Computed values

Compound	Case	Method	Result
the gas-phase oxidative addition Ru(cod)(CO)2 + SiH2Cl2 → Ru(SiH2Cl)(cod)Cl(CO)2	cod: 1,5-cyclooctadiene	ωB97X-D3(BJ)	internuclear distance R(Si-Cl) of the ruptured bond in the reaction product 2.84 angstrom; Si–Cl Mayer bond order in the product (broken bond) 0.11; length of the newly formed Ru–Si bond in the product 2.35 angstrom; BO_Mayer(Ru–Si) of the new bond in the product 0.84; length of the newly formed Ru–Cl bond in the product 2.44 angstrom; BO_Mayer(Ru–Cl) of the new bond in the product 0.83
TS for the homogeneous vapor-phase exchange of ligands that converts WH<sub>3</sub>(O)Cl and SiH<sub>4</sub> into WH<sub>4</sub>(O) and SiH<sub>3</sub>Cl	singlet PES	ωB97X-D3(BJ)	d(Si–Cl) of the forming bond 2.34 angstrom; Mayer's bond order for the nascent silicon-chlorine bond 0.65
transition state of the gas-phase ligand exchange Co(tmeda)Cl2 + SiH(CH3)3 → CoH(tmeda)Cl + SiCl(CH3)3	quartet path; tmeda: tetramethylethylenediamine	ωB97X-D3(BJ)	d(Si–Cl) of the forming bond 2.35 angstrom; Mayer's bond order for the nascent silicon-chlorine bond 0.64